Relaxed structures from a DFT study of Cd on B's site at the B core of the 90° Shockley partial in BAs (F-43m)

They can include metastable forms and reference structures, such as a clean host or a free molecule. Learned potentials proposed many of the starting structures, and made any amorphous part.

The defect in the dipole's cell (As288B287Cd, charge +1), relaxed in r2SCAN:
576
Lattice="16.5858 -16.6472 0.0114 18.557 16.6472 -0.0169 0 0 13.5337" pbc="T T T"
As 17.325 -14.206 0.022
B 19.238 -13.499 0.021
As 13.286 -11.44 0.022
As 19.152 -11.428 0.016
B 15.239 -10.737 0.021
B 21.071 -10.711 0.009
As 9.278 -8.671 0.027
As 15.204 -8.654 0.018
As 21.041 -8.656 0.008
B 11.253 -7.955 0.015
B 17.164 -7.967 0.014
As 17.184 -5.891 0.014
As 22.988 -5.922 0.004
B 24.931 -5.263 0.019
B 7.247 -5.168 0.016
B 13.271 -5.164 0.014
B 19.148 -5.205 0.009
As 24.964 -3.212 0.031
As 7.177 -3.08 0.018
As 19.234 -3.131 0.008
B 21.204 -2.452 0
B 3.153 -2.437 0.004
B 15.393 -2.409 -0.002
As 15.608 -0.334 0.007
B 0.974 0.354 0.029
B 17.584 0.356 -0.004
As 17.811 2.427 0.002
As 29.996 2.378 0.019
As 6.486 2.481 0.001
As 12.097 2.581 -0.001
B 25.826 3.015 0.037
B 19.795 3.119 0.002
B 31.937 3.129 0.013
B 14.029 3.196 -0.003
As 25.849 5.135 0.02
As 14.088 5.24 0.001
As 19.894 5.194 0.005
B 16.028 5.909 0.001
B 21.874 5.874 0.009
B 27.839 5.85 0.011
As 16.051 7.967 0.003
As 21.901 7.96 0.008
B 12.189 8.64 0.011
B 17.988 8.659 0.001
B 23.87 8.653 0.015
As 12.178 10.678 0.03
As 17.962 10.728 0
As 23.846 10.75 0.008
B 14.098 11.374 -0.005
B 19.894 11.428 -0.001
As 19.795 13.504 -0.012
B 15.929 14.179 -0.007
B 26.903 -2.583 0.109
As 2.969 -0.345 0.057
B 6.741 0.385 0.07
B 11.684 0.596 0.22
As 27.211 -0.588 0.412
B 10.037 0.593 0.831
As 10.411 -2.943 1.433
As 29.486 -0.556 1.546
As 9.338 2.621 1.522
B 7.362 5.957 1.643
As 14.406 -14.213 1.713
B 16.332 -13.501 1.714
As 16.236 -11.429 1.71
As 22.039 -11.406 1.692
B 12.256 -10.778 1.713
B 18.173 -10.733 1.707
As 12.235 -8.664 1.709
As 18.138 -8.662 1.704
As 23.932 -8.655 1.679
B 8.286 -7.952 1.719
B 14.212 -7.964 1.711
B 20.08 -7.967 1.7
B 25.873 -8.007 1.693
As 25.871 -5.977 1.705
As 14.233 -5.869 1.712
As 20.098 -5.902 1.7
As 8.269 -5.818 1.714
B 16.218 -5.192 1.707
B 22.046 -5.223 1.696
B 10.271 -5.08 1.677
As 22.116 -3.155 1.697
As 4.147 -3.119 1.685
As 16.308 -3.112 1.708
B 29.695 -2.582 1.697
B 24.065 -2.494 1.714
B 6.065 -2.401 1.701
B 18.296 -2.427 1.7
B 12.446 -2.321 1.651
As 18.495 -0.353 1.688
As 24.24 -0.41 1.682
As 12.793 -0.249 1.722
B 20.494 0.341 1.665
B 33.224 0.348 1.685
B 14.743 0.384 1.708
As 3.635 2.447 1.704
As 20.752 2.409 1.688
As 14.932 2.458 1.691
B 28.871 2.986 1.707
B 16.886 3.134 1.694
B 22.785 3.074 1.692
B 5.516 3.183 1.684
B 11.214 3.32 1.671
As 28.827 5.125 1.701
As 16.974 5.203 1.694
As 22.858 5.164 1.698
As 11.214 5.327 1.683
B 24.86 5.833 1.719
B 13.154 5.944 1.693
B 18.931 5.89 1.695
As 13.159 7.979 1.702
As 18.958 7.964 1.695
As 24.869 7.953 1.709
B 15.089 8.659 1.696
B 20.911 8.652 1.697
As 15.065 10.713 1.696
As 20.884 10.733 1.694
B 16.984 11.418 1.693
B 22.829 11.439 1.695
As 16.903 13.485 1.687
B 18.808 14.198 1.689
As 18.607 16.289 1.696
B 27.8 -5.322 1.754
As 27.795 -3.294 1.799
As 5.998 -0.298 1.846
B 3.944 0.368 1.761
As 26.74 2.315 1.778
B 26.195 0.284 1.94
As 10.018 0.163 2.853
As 32.271 -0.384 3.344
B 23.308 0.304 3.344
B 30.231 0.312 3.317
B 8.347 3.272 3.252
As 8.33 5.302 3.321
As 17.329 -14.206 3.404
B 19.24 -13.495 3.404
As 13.281 -11.447 3.401
As 19.151 -11.43 3.397
B 15.236 -10.742 3.4
B 21.072 -10.727 3.389
As 9.276 -8.673 3.407
As 15.203 -8.659 3.399
As 21.038 -8.67 3.389
B 17.162 -7.97 3.396
B 22.969 -7.987 3.376
B 11.247 -7.941 3.394
As 17.184 -5.894 3.395
As 22.973 -5.947 3.385
As 11.256 -5.813 3.389
B 24.913 -5.32 3.39
B 7.208 -5.189 3.415
B 19.146 -5.205 3.391
B 13.255 -5.149 3.403
As 24.928 -3.301 3.397
As 30.632 -3.209 3.408
As 6.904 -3.128 3.419
As 13.316 -3.052 3.411
As 19.231 -3.133 3.389
B 3.159 -2.441 3.407
B 15.35 -2.402 3.403
B 21.192 -2.448 3.385
Cd 9.105 -2.103 3.421
As 21.357 -0.372 3.37
As 2.956 -0.348 3.413
As 15.572 -0.33 3.433
B 0.984 0.355 3.391
B 17.579 0.354 3.406
B 11.906 0.502 3.405
As 17.81 2.424 3.39
As 23.719 2.363 3.414
As 29.965 2.386 3.379
As 6.471 2.527 3.383
As 12.107 2.563 3.361
B 19.797 3.111 3.384
B 31.924 3.119 3.38
B 14.036 3.185 3.384
As 25.843 5.129 3.437
As 14.088 5.236 3.385
As 19.891 5.186 3.386
B 27.838 5.844 3.401
B 16.029 5.905 3.386
B 21.869 5.863 3.389
B 10.253 5.965 3.372
As 21.89 7.945 3.389
As 10.25 7.993 3.385
As 16.05 7.963 3.387
B 12.193 8.637 3.399
B 23.853 8.633 3.396
B 17.987 8.656 3.388
As 12.184 10.67 3.42
As 17.96 10.725 3.386
As 23.822 10.72 3.393
B 14.096 11.383 3.396
B 19.892 11.422 3.387
As 19.798 13.498 3.383
B 15.927 14.18 3.378
B 26.823 -2.596 3.506
B 25.816 3.009 3.479
B 6.923 0.507 3.65
As 26.514 -0.592 3.812
B 8.575 0.494 4.315
As 24.229 -0.567 4.928
As 9.216 2.525 4.921
B 33.213 0.346 5.048
B 7.368 5.952 5.032
As 14.39 -14.217 5.091
B 16.324 -13.507 5.095
As 16.231 -11.433 5.093
As 22.038 -11.4 5.085
B 12.281 -10.747 5.092
B 18.169 -10.738 5.09
As 12.251 -8.651 5.088
As 18.133 -8.667 5.088
As 23.934 -8.654 5.065
B 8.282 -7.968 5.101
B 14.221 -7.957 5.089
B 20.074 -7.977 5.081
B 25.871 -7.991 5.086
As 25.871 -5.959 5.095
As 14.241 -5.869 5.088
As 20.088 -5.916 5.082
As 8.272 -5.846 5.1
B 27.804 -5.307 5.123
B 10.289 -5.162 5.12
B 16.223 -5.192 5.087
B 22.031 -5.246 5.076
As 22.085 -3.196 5.076
As 4.123 -3.144 5.133
As 16.316 -3.115 5.088
B 24.023 -2.581 5.073
B 29.654 -2.506 5.088
B 6.02 -2.415 5.137
B 18.302 -2.427 5.081
As 18.504 -0.352 5.089
As 29.476 -0.411 5.057
B 20.482 0.345 5.071
B 3.839 0.367 5.114
B 14.593 0.379 5.137
As 14.907 2.448 5.09
As 20.738 2.415 5.082
As 3.634 2.454 5.085
B 16.875 3.124 5.082
B 22.753 3.094 5.085
B 28.953 3.089 5.098
B 5.526 3.198 5.081
B 11.155 3.179 5.052
As 11.182 5.245 5.06
As 16.968 5.198 5.081
As 22.846 5.176 5.086
As 28.878 5.178 5.088
B 13.13 5.904 5.078
B 18.928 5.883 5.08
B 24.844 5.852 5.106
As 13.145 7.953 5.087
As 18.955 7.957 5.081
As 24.862 7.957 5.092
B 15.083 8.639 5.079
B 20.908 8.643 5.083
As 15.065 10.693 5.079
As 20.877 10.722 5.083
B 16.982 11.415 5.078
B 22.819 11.421 5.09
As 16.906 13.488 5.073
B 18.815 14.198 5.078
As 18.62 16.29 5.061
As 27.793 -3.275 5.16
B 12.393 -2.351 5.167
As 5.785 -0.313 5.156
As 12.508 -0.246 5.231
As 26.987 2.349 5.167
As 10.421 -3.084 5.262
B 27.528 0.307 5.327
As 8.694 -0.289 6.413
As 21.438 -0.382 6.727
B 23.488 0.303 6.7
B 30.409 0.306 6.718
As 23.758 2.371 6.746
B 8.354 3.239 6.658
As 8.326 5.276 6.709
B 10.251 5.945 6.749
As 17.325 -14.206 6.789
B 19.24 -13.499 6.786
As 13.286 -11.441 6.788
As 19.152 -11.428 6.781
B 15.239 -10.737 6.787
B 21.071 -10.712 6.773
As 9.28 -8.682 6.794
As 15.204 -8.655 6.784
As 21.041 -8.657 6.772
B 11.262 -7.985 6.793
B 17.163 -7.968 6.781
B 22.976 -7.968 6.759
As 11.28 -5.891 6.785
As 17.184 -5.891 6.78
As 22.987 -5.92 6.769
B 24.931 -5.263 6.785
B 7.244 -5.183 6.792
B 13.272 -5.176 6.785
B 19.147 -5.206 6.775
As 24.964 -3.212 6.795
As 30.632 -3.225 6.764
As 7.175 -3.094 6.78
As 13.394 -3.083 6.801
As 19.233 -3.132 6.775
B 21.203 -2.452 6.766
B 3.152 -2.439 6.819
B 9.162 -2.371 6.752
B 15.392 -2.414 6.792
As 32.349 -0.376 6.75
As 2.976 -0.344 6.828
As 15.589 -0.338 6.786
B 0.978 0.355 6.798
B 6.748 0.38 6.816
B 17.571 0.354 6.768
As 17.805 2.425 6.775
As 29.996 2.378 6.785
As 6.493 2.475 6.762
As 12.08 2.559 6.79
B 25.825 3.013 6.805
B 19.791 3.117 6.773
B 31.937 3.129 6.779
B 14.014 3.183 6.772
As 25.848 5.131 6.787
As 14.082 5.231 6.774
As 19.891 5.191 6.774
B 27.838 5.844 6.778
B 16.023 5.904 6.771
B 21.872 5.871 6.778
As 10.249 7.977 6.757
As 16.048 7.963 6.774
As 21.898 7.956 6.777
B 12.188 8.637 6.78
B 23.867 8.647 6.784
B 17.986 8.656 6.772
As 12.177 10.676 6.798
As 17.96 10.726 6.773
As 23.843 10.743 6.779
B 14.097 11.373 6.763
B 19.892 11.426 6.776
As 19.793 13.503 6.786
B 15.929 14.179 6.763
B 26.903 -2.583 6.874
B 11.619 0.577 7.052
As 27.211 -0.588 7.177
B 9.965 0.566 7.751
As 29.485 -0.555 8.312
As 9.336 2.538 8.292
As 23.932 -8.655 8.44
B 10.279 -5.136 8.438
As 10.306 -3.016 8.412
As 24.241 -0.41 8.449
B 20.495 0.34 8.432
B 5.518 3.187 8.446
B 11.184 3.312 8.445
B 7.363 5.959 8.404
As 14.406 -14.213 8.48
B 16.333 -13.501 8.481
As 16.237 -11.429 8.477
As 22.04 -11.404 8.454
B 12.26 -10.789 8.484
B 18.174 -10.734 8.473
As 12.242 -8.684 8.483
As 18.139 -8.663 8.47
B 8.287 -7.968 8.486
B 14.215 -7.972 8.48
B 20.081 -7.968 8.466
B 25.872 -8.005 8.459
As 25.87 -5.977 8.47
As 14.238 -5.877 8.48
As 20.099 -5.904 8.466
As 8.285 -5.844 8.477
B 27.799 -5.321 8.52
B 16.222 -5.196 8.476
B 22.047 -5.223 8.462
As 22.117 -3.156 8.463
As 4.223 -3.109 8.491
As 16.323 -3.115 8.482
B 29.692 -2.582 8.464
B 24.067 -2.494 8.48
B 6.188 -2.375 8.501
B 12.4 -2.351 8.456
B 18.305 -2.429 8.471
As 18.496 -0.354 8.454
As 12.743 -0.28 8.524
B 33.224 0.348 8.452
B 3.961 0.371 8.526
B 14.709 0.37 8.486
As 26.74 2.313 8.545
As 3.639 2.449 8.469
As 14.912 2.444 8.466
As 20.753 2.409 8.456
B 28.871 2.983 8.474
B 16.873 3.128 8.466
B 22.786 3.074 8.46
As 28.828 5.12 8.468
As 16.969 5.199 8.463
As 22.86 5.165 8.466
As 11.207 5.313 8.456
B 24.859 5.831 8.488
B 13.144 5.938 8.462
B 18.929 5.89 8.464
As 13.156 7.973 8.471
As 18.961 7.965 8.464
As 24.874 7.951 8.476
B 15.085 8.657 8.464
B 20.918 8.659 8.466
As 15.063 10.711 8.465
As 20.897 10.742 8.466
B 16.981 11.417 8.463
B 22.85 11.452 8.47
As 16.898 13.485 8.461
B 18.801 14.197 8.468
As 18.608 16.29 8.465
As 27.793 -3.293 8.565
As 6.035 -0.275 8.618
B 26.195 0.283 8.706
As 9.857 -0.24 9.79
B 8.347 3.279 10.006
B 22.969 -7.988 10.14
B 9.405 -2.296 10.077
As 21.36 -0.373 10.136
As 32.27 -0.383 10.111
B 23.31 0.303 10.111
B 30.23 0.312 10.085
As 29.965 2.386 10.147
As 12.037 2.49 10.13
B 31.926 3.117 10.149
As 8.332 5.299 10.075
B 10.249 5.973 10.137
As 19.812 13.5 10.15
B 15.918 14.181 10.145
As 17.331 -14.206 10.171
B 19.242 -13.495 10.17
As 13.283 -11.451 10.172
As 19.152 -11.429 10.164
B 15.238 -10.744 10.168
B 21.072 -10.727 10.154
As 9.279 -8.683 10.174
As 15.206 -8.662 10.168
As 21.039 -8.671 10.155
B 11.251 -7.957 10.166
B 17.165 -7.973 10.164
As 17.188 -5.897 10.163
As 22.973 -5.948 10.152
As 11.261 -5.838 10.152
B 24.913 -5.32 10.156
B 13.258 -5.159 10.171
B 19.149 -5.207 10.159
B 7.302 -5.113 10.174
As 24.928 -3.301 10.163
As 30.626 -3.209 10.175
As 13.328 -3.062 10.174
As 19.241 -3.135 10.156
As 7.289 -2.977 10.169
B 3.184 -2.437 10.171
B 15.361 -2.406 10.17
B 21.199 -2.449 10.152
As 2.968 -0.345 10.178
As 15.577 -0.332 10.196
B 0.99 0.355 10.156
B 11.802 0.407 10.192
B 17.583 0.354 10.169
As 17.811 2.426 10.155
As 23.72 2.362 10.181
As 6.468 2.553 10.152
B 25.816 3.007 10.246
B 13.986 3.148 10.152
B 19.8 3.116 10.15
As 25.844 5.127 10.205
As 14.068 5.213 10.151
As 19.898 5.194 10.152
B 27.839 5.838 10.169
B 16.015 5.893 10.153
B 21.881 5.877 10.155
As 10.249 7.995 10.151
As 16.045 7.956 10.153
As 21.911 7.97 10.155
B 12.191 8.639 10.165
B 17.985 8.654 10.155
B 23.886 8.672 10.162
As 12.182 10.67 10.187
As 17.962 10.725 10.153
As 23.878 10.783 10.157
B 14.093 11.384 10.162
B 19.896 11.425 10.154
B 26.823 -2.596 10.273
B 6.92 0.558 10.442
As 26.514 -0.592 10.578
B 8.566 0.562 11.143
As 24.229 -0.568 11.695
As 9.195 2.526 11.68
As 23.936 -8.654 11.831
B 20.076 -7.978 11.849
B 22.033 -5.248 11.844
B 10.272 -5.12 11.844
As 22.087 -3.197 11.845
As 16.33 -3.117 11.847
As 10.302 -2.998 11.79
B 24.025 -2.581 11.841
B 18.312 -2.427 11.845
As 29.475 -0.411 11.824
B 20.487 0.347 11.835
B 33.214 0.346 11.814
As 14.904 2.447 11.847
As 20.741 2.417 11.847
B 16.874 3.126 11.843
B 5.52 3.208 11.849
B 11.134 3.19 11.813
As 11.178 5.245 11.821
As 16.969 5.199 11.844
B 13.124 5.906 11.842
B 18.931 5.888 11.844
B 7.367 5.952 11.789
As 18.961 7.963 11.845
B 15.081 8.639 11.844
B 20.918 8.654 11.847
As 15.065 10.693 11.843
As 20.894 10.736 11.844
B 16.98 11.416 11.841
B 22.844 11.44 11.846
As 16.902 13.488 11.833
B 18.808 14.198 11.833
As 18.62 16.29 11.824
As 14.392 -14.218 11.859
B 16.325 -13.507 11.862
As 16.232 -11.434 11.861
As 22.037 -11.395 11.855
B 12.281 -10.748 11.864
B 18.17 -10.739 11.857
As 18.135 -8.668 11.856
As 12.252 -8.65 11.857
B 8.287 -7.965 11.866
B 14.223 -7.958 11.858
B 25.871 -7.987 11.851
As 25.87 -5.957 11.862
As 14.243 -5.871 11.855
As 20.09 -5.917 11.85
As 8.286 -5.843 11.862
B 27.803 -5.306 11.89
B 16.227 -5.194 11.853
As 27.792 -3.275 11.927
As 4.204 -3.126 11.856
B 29.652 -2.506 11.855
B 6.147 -2.374 11.858
B 12.36 -2.339 11.882
As 18.512 -0.352 11.851
As 5.794 -0.29 11.928
B 3.839 0.367 11.885
B 14.61 0.378 11.896
As 26.988 2.349 11.934
As 3.633 2.456 11.853
B 22.756 3.097 11.85
B 28.953 3.089 11.867
As 22.851 5.18 11.852
As 28.878 5.177 11.856
B 24.847 5.857 11.871
As 13.145 7.954 11.851
As 24.869 7.965 11.858
As 12.541 -0.251 11.973
B 27.528 0.307 12.094
As 8.675 -0.253 13.13
B 9.149 -2.32 13.395
B 8.332 3.261 13.399
B 22.977 -7.971 13.527
As 11.269 -5.837 13.533
As 30.633 -3.224 13.529
As 13.39 -3.076 13.525
As 21.438 -0.381 13.494
As 32.35 -0.376 13.516
B 23.489 0.304 13.467
B 30.409 0.306 13.485
As 23.758 2.372 13.512
As 8.324 5.293 13.481
B 10.252 5.952 13.511
As 10.25 7.982 13.523
